Simulation summary

Within r²SCAN on HSE06 geometries, the complex formed by Y replacing Hf and N replacing O in m-HfO2 (charge +3, spin 1/2, on the O site with 3 Hf at a mean 2.08 Å, about C1 symmetry, nucleus: O with 4 Hf at 2.12 to 2.26 Å, 2.53 Å from the atom with the most spin) (remark: in a test radical the isotropic part was over 25% off the all-electron value) is found to have an isotropic hyperfine interaction with the oxygen-17 nucleus of -10.5 MHz and a ¹⁷O anisotropic hfi parameter (A∥ − a)/2 of -3.57 MHz. Within HSE06, Os replacing Al in α-Al2O3 (charge -2, spin 1/2, about C1 symmetry, nucleus: O with 3 Al at 1.74 to 1.89 Å and 1 Os at 2.39 Å, 2.39 Å from the atom with the most spin) (remark: this charge is never the stable one) is found to have an isotropic hyperfine interaction with the oxygen-17 nucleus of -148 MHz, a ¹⁷O anisotropic hfi parameter (A∥ − a)/2 of -21.0 MHz, an electric quadrupole interaction constant eQV_zz/h of O-17 of 2.14 MHz, an electric field gradient asymmetry parameter of 0.46, an integrated spin magnetization in the atom's Voronoi volume of 0.144 electrons and a s-projected spin magnetization within the atom's PAW sphere of 0.016 electrons. Within DD-PBE0 on HSE06 geometries, Ru replacing Zr in m-ZrO2 (charge +1, spin 3/2, about C1 symmetry, nucleus: O with 1 Ru at 1.91 Å and 2 Zr at 2.26 to 2.27 Å, 1.91 Å from the atom with the most spin) is found to have an isotropic hyperfine interaction with the oxygen-17 nucleus of -5.06 MHz, a ¹⁷O anisotropic hfi parameter (A∥ − a)/2 of 6.90 MHz, an electric quadrupole interaction constant eQV_zz/h of O-17 of -5.06 MHz and an integrated spin magnetization in the atom's Voronoi volume of 0.224 electrons.